Computed values

## In0.5Ga0.5As (110) surface, no adsorbates, etch step *GaBr2 + Br2(g) → *GaBr2-Br + Br (on 1 As), where Br is shared with In (Br2 splitting its Br-Br bond; once the site has reacted with 2 Br2), in-plane supercell area: 1.46 nm2
r2SCAN+rVV10 results
remark: the alloy is an ordered stand-in; the reference surface relaxed to a lower form; the saddle covers only a later part of the step
gallium-bromine distance in the transition-state geometry, for the bond that forms: 3.10 angstrom
Br–Br distance at the saddle point, bond broken by the reaction: 3.59 angstrom
ν_imag of the transition state (lower bound): 81 cm⁻¹